DFT results

Compound	Symmetry	System	Functional	Remark	Result	observed
hexagonal S₂SnTa	#194	neutral S-site vacancy (V_S), cell size N_atoms = 32	PW91	doubtful	density of states within about 0.4 eV of the Fermi level 0.266 states/eV per atom	-
rhombohedral Al₂As₂In₃P₃ (112̄0)	#160	4.1 Å thin film	PBE	-	surface energy 0.46 J/m²	-
trigonal S₅SeSn₂Ta	#156	-	PBE+D3(BJ)	-	density of states within about 0.4 eV of the Fermi level 0.216 states/eV per atom	-
fluorite-type F₂Sr (110)	-	8.2 Å thin film	HSE06@PBE	-	electron affinity 0.83 eV	-
Bi3SbSeSTe4	-	sheet	LAK	doubtful: it includes the strain energy of another functional's geometry	energy of mixing from Bi3SbSe2Te4 and Bi3SbS2Te4 as such sheets 4.301 meV/atom	-
hexagonal C₂SiW	#186	-	PET-MAD-S 1.6 (machine-learned potential)	-	formation energy 0.23 eV per atom	-
trigonal Ge₃Si₂Sn	#156	-	vdW-DF2	-	density of states within about 0.4 eV of the Fermi level 0.069 states/eV per atom	-
HfWN2	P-6m2	(11-20) surface, 7.4 Å film	PBE	-	work function 4.22 eV	-
CrB-type CaSi	#63	substitutional Sc impurity at the Ca site (Sc_Ca), sublattice concentration 1/16	PBEsol	-	lattice constant a 4.435 Å; lattice constant b 10.60 Å; lattice constant c 3.846 Å; mean distance from the doped site to its 15 nearest neighbours 3.371 Å; change in volume per atom -1.765 %	-
TiPtSi	Pnma	(001) surface, 3.7 Å film	PET-OMat-S (machine-learned potential)	-	surface energy 1.96 J/m²	-
orthorhombic Al₂CoNiRh₂Ti₂	#65	-	PBE	doubtful	net magnetic moment 0.08 μB per atom	-
monoclinic S₂SeSn₄Te₅	#6	-	LAK	-	density of states within about 0.4 eV of the Fermi level 0.352 states/eV per atom	-
orthorhombic Hf₂O₁₀STe	#26	-	PBE	-	formation energy -2.06 eV per atom	-
CuZnO2	P3m1	neutral O vacancy (next to 1 Cu and 3 Zn), 36-atom cell, from the pure elements	SevenNet-0 (machine-learned potential)	-	formation energy 2.72 eV	-
K2NiF4-type O₄Sr₂Zr	-	-	PBEsol	-	volume 15.3 Å³ per atom	-
KEuAu2Al2	Cm	(010) surface, 9.7 Å film	PBE	-	work function 3.18 eV	-
orthorhombic NbO₅V (100)	#31	9.3 Å thin film	PBE	-	surface energy 0.54 J/m²	-
cubic K3Bi	Fm-3m	-	PBE	-	formation energy -0.36 eV per atom	K3Bi (P63/mmc): formation enthalpy = -226.5 kJ/mol, or -0.5869 eV/atom
In5NP2As2	R3m	(11-20) surface, 8.3 Å film	PBE	-	electron affinity 4.42 eV	-
MnPd	Pm-3m	neutral Mn vacancy, 32-atom cell, Mn-rich	LDA	-	formation energy 0.51 eV	-
tetragonal Ba₂NbO₆Sc	#123	-	MACE-MPA-0 (machine-learned potential)	-	volume 14.6 Å³ per atom	-
tetragonal AgGaS₂ (110)	-	8.0 Å thin film	PET-OMat-S (machine-learned potential)	-	surface energy 0.33 J/m²	-
tetragonal Au₂S₄W	#111	-	MACE-MPA-0+D3(BJ) (machine-learned potential)	-	lowest optical phonon at the zone centre (negative if imaginary) 24.70 cm⁻¹	-
monoclinic ordered Mg₀.₅Zn₀.₅O (010)	#12	7.5 Å thin film	r²SCAN	-	electron affinity 3.56 eV	-